| Compound | Space group | System | Method | Remark | Volume [Å³ per atom] |
|---|---|---|---|---|---|
| Pb2TiSnO6 | Pmm2 | +1% biaxial strain in the (010) plane | MACE-MPA-0 (machine-learned potential) | - | 13.9 |
| monoclinic W₃MoTe₈ | Pm, no. 6 | at 4 GPa | PBE+D3(BJ) | - | 23.1 |
| trigonal ZrS₂ | P3̄m1, no. 164 | - | optB88-vdW | - | 22.8 |
| orthorhombic Ba₂TiSnO₆ | Amm2, no. 38 | -2% uniaxial strain along [001] | r2SCAN | - | 13.5 |
| hexagonal HfTiN₂ | P6̄m2, no. 187 | -3% biaxial strain in the (10-10) plane | CHGNet 0.3.0 (machine-learned potential) | - | 10.7 |
| trigonal SnSi₃ | P3m1, no. 156 | - | GFN1-xTB (tight binding) | - | 24.1 |
| Re2MoO9 | Cmmm | - | PET-OMat-S (machine-learned potential) | - | 15.1 |
| hexagonal La₂MoN₂O₂ | P6̄m2, no. 187 | - | SevenNet-l3i5 (machine-learned potential) | doubtful: it relaxed to a cell whose proportions differ from the given one's by over 8% | 16.9 |
| orthorhombic PtCu | Cmmm, no. 65 | at 12 GPa | PBE | - | 13.5 |
| MnZrO3 | R3c | - | rigid-ion Morse (force field) | - | 12.4 |
| trigonal Si₃Ge₂Sn | P3m1, no. 156 | - | PBE | - | 24.4 |
| cubic Fe₃AlGe | Pm3̄m, no. 221 | - | PET-OMat-S (machine-learned potential) | - | 16.4 |